Computed values

formula & space group & case & theory & median phonon mean free path for heat conduction [nm] & median group velocity of heat-carrying phonons [km s⁻¹] & median relaxation time of heat-carrying phonons [ps] \\
\hline
γ-iron oxyhydroxide & Cmc21 & 300 K & r2SCAN+U+rVV10 & 71 & 3.7 & 14 \\
Na3IrO4 & Cmmm & 600 K & DFT (r2SCAN) & 6.4 & 2.9 & 2.3 \\
Mg3MnTe4 & P-4m2 & 300 K & r2SCAN+rVV10 & 160 & 1.9 & 88 \\
Ti3Sn7O20 & Cmmm & 300 K & DFT (r2SCAN) & 58 & 3.6 & 12 \\
In3S4 & Fd-3m & 300 K & DFT (r2SCAN) & 4.7 & 1.5 & 2.9 \\
monazite-type calcium sulfate & - & 300 K & DFT (r2SCAN) & 5.8 & 2.9 & 1.9 \\
RuSeS & P213 & at 300 K & DFT (r2SCAN) & 92 & 3.6 & 22 \\
CaMg2MnSe4 & I4/mmm & 300 K & DFT (r2SCAN) & 24 & 2.7 & 8.0 \\
beta-indium monoselenide & - & 600 K & r2SCAN+rVV10 & 42 & 1.6 & 20 \\
Na2TeO4 & Pbcn & at 300 K & DFT (r2SCAN) & 2.9 & 2.3 & 1.2 \\
dysprosium(III) sulfide (Dy2S3) & Pnma & 300 K & DFT (r2SCAN) & 26 & 2.3 & 11 \\
BaZnOSe & P3m1 & 300 K & DFT (r2SCAN) & 15 & 2.0 & 6.8 \\
BaAgAs & P63/mmc & 300 K & r2SCAN+rVV10 & 29 & 2.0 & 14 \\
MgAl10O16 & R3m & 600 K & DFT (r2SCAN) & 38 & 5.7 & 5.3 \\
BaYCuSe3 & Cmcm & 600 K & r2SCAN+rVV10 & 9.0 & 2.0 & 4.9 \\
SeS & P1 & at 300 K & r2SCAN+rVV10 & 9.0 & 2.0 & 4.2 \\